Compound  Case  Functional  Remark  Harmonic frequency ω [cm^-1]
alpha-cristobalite SiO₂ (101) surface carrying 4.9 × 10¹⁴ single silanols/cm²  band of the Mo-Cl stretch of Cl bonded to Mo (mixed with the skeletal bend at Mo bonded to three Cl and two O; one mode per cell) at the reacting site before the step O-MoOCl3* + H2S → O-MoOCl2(SH)* + HCl (earlier: MoOCl4 binds at O-H and loses Cl as HCl), lateral cell size 1.6 nm²  rev-vdW-DF2  such values missed their lab check in r2SCAN+rVV10; less sure, as it couples to atoms that were held  311